* (101) surface of α-cristobalite SiO2 with 4.9 fluorine atoms per square nanometer, etch step (*O)SiF3 + COF2(g) → *OCOF + SiF4(g) (COF2 breaking the last Si-O back bond; once the site has reacted with 2 HF), in-plane cell area of 1.63 nm²: HSE06-D3(BJ)//r2SCAN+rVV10 with a ωB97M-V cluster correction (remark: not checked against measurements) energy of adsorption before reaction (negative = favourable) -0.37 eV, energy of the separated products relative to the separated reactants -0.01 eV, reaction energy from separated reactants to adsorbed products -0.29 eV
* otherwise H-covered Si(001)-2×1, reaction SiCl4(g) → SiCl3* + Cl* (dissociative adsorption) at neighbouring atoms of two dimers in one row (bare Ge and bare Ge), 2.36 nm² cell: HSE06-D3(BJ)//r2SCAN+rVV10 (remark: not checked against measurements) ΔE_ads before reaction (negative if bound) -0.50 eV, reaction energy ΔE, separated reactants → product -2.27 eV
* β-Si3N4 (0001), clean surface, etch step CH3Cl(g) → CH3 (on 1 N) + Cl (on 1 Si) (CH3Cl breaking its C-Cl bond), cell area 1.50 nm²: r2SCAN+rVV10 (remark: not checked against measurements; the surface is metastable, as it has a lower form) adsorption energy of the reactant in the initial state, negative when bound -1.16 eV, ΔE_rxn (separated reactants → product) -2.70 eV
* clean Si(001)-(2×1), reaction C2H2(g) → C2H2* (addition to dangling bonds; one C atom bonds to each site) at the two atoms of one dimer (bare Si and bare Si), surface supercell of 2.36 nm²: rev-vdW-DF2//r2SCAN+rVV10 (remark: not checked against measurements; one of the step's bonds has already formed) ΔE_ads before reaction (negative if bound) -0.62 eV
* clean Ir(111) slab, etch step CHF3(g) → CHF2 (on 1 Ir) + F (on 1 Ir) (CHF3 breaking its C-F bond), cell area 1.02 nm²: rev-vdW-DF2//r2SCAN+rVV10 (remark: not checked against measurements) adsorption energy of the reactant in the initial state, negative when bound -0.16 eV, ΔE_rxn (separated reactants → product) 0.04 eV
* hydroxylated monoclinic HfO2(001), with 7.6 bridging OH per nm², etch step *Hf + *OH + HF(g) → *Hf-F + H2O(g) (HF turning OH into H2O), 1.06 nm² cell: ωB97M-V//r2SCAN+rVV10 (remark: not checked against measurements) adsorption energy of the reactant in the initial state, negative when bound -0.70 eV, net reaction energy including product desorption, relative to the separated reactants -0.19 eV, best-site net reaction energy including product desorption, relative to the separated reactants -0.44 eV, reaction energy from the separated reactants to the adsorbed products, before desorption -0.75 eV
* β-Ga2O3(010), hydroxylated, terminal OH 5.8 nm⁻², bridging OH 5.8 nm⁻², reaction O-H* + InMe2(dmp) → O-InMe(dmp)* + CH4 (first ligand exchange; dmp = 3-dimethylaminopropyl), surface supercell of 1.37 nm²: rev-vdW-DF2//r2SCAN+rVV10 (remark: not checked against measurements) ΔE_ads before reaction (negative if bound) -0.69 eV, E(separated products, best site found) − E(separated reactants) -1.60 eV
* fluorinated α-Al2O3(0001), θ(F) = 15.3 nm⁻², ligand transfer F* + SiCl3(CH3) → Cl* + SiFCl2(CH3), which hands Cl to a top Al atom (originally bonded to 3 O and 3 F), cell area 1.37 nm²: RPBE//r2SCAN+rVV10 (remark: not checked against measurements) adsorption energy of the reactant in the initial state, negative when bound 0.18 eV, overall reaction energy for the lowest-energy surface structure found, separated reactants to separated products 0.85 eV
* unmodified anatase TiO2(101), ligand transfer O* + SO2Cl2 → O-SO2Cl* + Cl*, which hands Cl to a top Ti atom (originally bonded to 5 O), cell area 1.55 nm²: ωB97M-V//r2SCAN+rVV10 (remark: not checked against measurements) adsorption energy of the reactant in the initial state, negative when bound -0.74 eV, ΔE_rxn (separated reactants → product) -1.75 eV, ΔE_rxn (separated reactants → product, most favourable site found) -2.18 eV
* 4H-SiC(000-1), with one F on each top C atom, etch step F2(g) → F (near the surface, with no covalent bond to it) + F (on its neighbour Si), with the surface's C-Si parted (the first reaction of F2 near the C-Si back bond of (*Si)3CF), 0.98 nm² cell: r2SCAN+rVV10 (remark: not checked against measurements; on the hexagonally stacked one of this polytype's two terraces) adsorption energy of the reactant in the initial state, negative when bound -0.11 eV, ΔE_rxn (separated reactants → product) -0.68 eV
* Cl-covered Ge(110), reaction SiCl2(g) + Cl* → SiCl3* (insertion in a surface bond) at a surface Ge atom, 1.36 nm² cell: r2SCAN+rVV10 (remark: not checked against measurements; includes the strain of a crowded layer) ΔE_ads before reaction (negative if bound) -0.40 eV, reaction energy ΔE, separated reactants → product -1.79 eV
* AlF3 in amorphous form, ligand transfer F* + AlCl(CH3)2 → CH3* + AlFCl(CH3), which hands CH3 to a top Al atom (originally bonded to 5 F), cell area 1.39 nm²: HSE06-D3(BJ)//r2SCAN+rVV10 (remark: not checked against measurements; one site of one small amorphous model) adsorption energy of the reactant in the initial state, negative when bound -2.13 eV, net reaction energy including product desorption, relative to the separated reactants -0.08 eV, reaction energy from the separated reactants to the adsorbed products, before desorption -1.82 eV, desorption energy of the product molecule 1.74 eV
* bare (111) surface of cubic bixbyite In2O3, etch step CF4(g) → CF3 (on 1 O) + F (on 2 In) (CF4 breaking its C-F bond), in-plane cell area of 1.78 nm²: HSE06-D3(BJ)//r2SCAN+rVV10 (remark: not checked against measurements) energy of adsorption before reaction (negative = favourable) -0.23 eV, ΔE (separated reactants → product) -2.14 eV
* clean GaN(11-20), reaction AlCl3(g) → AlCl2* + Cl* (dissociative adsorption; AlCl2 goes to the N atom and Cl to the Ga atom) at two bonded surface atoms (bare Ga and bare N), 1.14 nm² cell: RPBE//r2SCAN+rVV10 (remark: not checked against measurements) pre-reaction adsorption energy (negative = energetically favorable) -1.88 eV, product energy relative to the isolated reactants -0.46 eV
* La2O3 (0001) (hexagonal, hydroxylated, 10.0 OH/nm²), reaction O-H* + AlCl3 → O-AlCl2* + HCl (first ligand exchange), surface supercell of 1.20 nm²: rev-vdW-DF2//r2SCAN+rVV10 (remark: not checked against measurements) ΔE_ads before reaction (negative if bound) -3.17 eV, overall reaction energy, from separated reactants to separated products -2.23 eV, reaction energy from separated reactants to adsorbed products, before desorption -2.66 eV, desorption energy E_des (gaseous product) 0.42 eV
* (0001) LaF3, ligand transfer F* + Hacac → acac* + HF, which hands acac to a top La atom (originally bonded to 9 F), cell area 1.33 nm²: HSE06-D3(BJ)//r2SCAN+rVV10 (remark: not checked against measurements) adsorption energy of the reactant in the initial state, negative when bound -1.28 eV, overall reaction energy for the lowest-energy surface structure found, separated reactants to separated products -0.16 eV